transition-state theory on r²SCAN+rVV10 predicts that the reaction Si-H + HBr → Si-Br + H2 of one molecule with one Si-H bond in hydrogenated amorphous SiC with 42 atomic percent hydrogen (simulated as Si₄₀C₄₄H₆₀) (typical Si–H bond (1.48 Å), Si coordinated by 1 H + 1 C + 2 Si, leaving H bonded to 1 Si) (remark: not checked against measurements; the glass is a bond-switching model; other bonds change too; the highest of 2 saddles; the molecule is no longer intact at the start; a higher saddle may lie on the way; no tunnelling or back reaction) has a log10(A/s⁻¹) at 25 °C (ZPE term included in A) of 13.0, an intrinsic rate constant at 400 °C with the molecule in place at the bond (log10 of the value in s⁻¹) of -1.9, a log10(A/s⁻¹) at 400 °C (ZPE term included in A) of 13.0, an intrinsic rate constant at 900 °C with the molecule in place at the bond (log10 of the value in s⁻¹) of 4.6 and a log10(A/s⁻¹) at 900 °C (ZPE term included in A) of 13.1.
transition-state theory on r²SCAN+rVV10 gives the reaction Si-O + NH3 → Si-NH2 + H-O of one molecule with one Si-O bond in low-density amorphous form of SiO₂ (one bond chosen as representative, 1.63 Å long, coordination 4 O at the attacked Si and 2 Si at the leaving O, angle at that O 136°) (remark: not checked against measurements; the glass is a bond-switching model; no tunnelling or back reaction) a log10(A/s⁻¹) at 900 °C (ZPE term included in A) of 12.8.
transition-state theory on r²SCAN+rVV10 gives the reaction Ge-Se + H2 → Ge-H + H-Se of one molecule with one Ge-Se bond in amorphous GeSe network (for one 2.4 Å Ge–Se bond selected for low product energy, attacked Ge coordinated by 4 Se, leaving Se by 2 Ge, Ge–Se–Ge angle 94°) (remark: not checked against measurements; a learned potential made the glass; no tunnelling or back reaction) a log10(A/s⁻¹) at 25 °C (ZPE term included in A) of 13.0, an intrinsic rate constant at 400 °C with the molecule in place at the bond (log10 of the value in s⁻¹) of 0.2, a log10 per-bond rate (s⁻¹, equilibrated with 1 bar of gas, 400 °C) of -6.2, a log10(A/s⁻¹) at 400 °C (ZPE term included in A) of 12.1, an intrinsic rate constant at 900 °C with the molecule in place at the bond (log10 of the value in s⁻¹) of 5.0 and a log10 per-bond rate (s⁻¹, equilibrated with 1 bar of gas, 900 °C) of -0.5.